compound  case  theory  remark  result
amorphous InGaZnO4 (cooled at 270 K/ps)  Zn atom (bonded to 4 O; 3.28 Å from the defect) at an O vacancy (charge +2; the missing O was bonded to 3 In and 1 Zn; nearest metals In at 1.8 Å, Zn at 2.2 Å, In at 2.4 Å, In at 2.6 Å and Zn at 3.3 Å)  r2SCAN  not checked against measurements; a learned potential made the glass; includes a lasting rearrangement of the glass; without the cell's charged background, about 0.2 eV higher per unit of positive charge; with the core hole its sign may differ  Zn 1s binding energy shift without final-state effects, relative to the Zn average in the defect-free film 0.08 eV; initial-state Zn 1s core-level binding energy shift relative to the same atom in the defect-free structure 0.10 eV
face-centred cubic iridium with a clean, flat (511) surface  primitive surface cell  PBEsol + Boltzmann transport  the same calculation in r2SCAN missed its lab check  diffuse scattering fraction 1 - p (0 for specular scattering) 0.696; direction-averaged (ρ − ρ_bulk)·d per surface of a thick film 5.13 μΩ cm nm; excess resistivity × film thickness per surface, thick-film limit, for current flow along [01-1] 3.79 μΩ cm nm; excess resistivity × film thickness per surface, thick-film limit, for current flow along [2-5-5] 6.46 μΩ cm nm; diffuse fraction (1 − p) for the unrelaxed atomic positions, 0 for mirror-like reflection 0.673; surface-scattering contribution to the resistivity–thickness product per surface, thick-film limit, for fully diffuse scattering (p = 0) 7.37 μΩ cm nm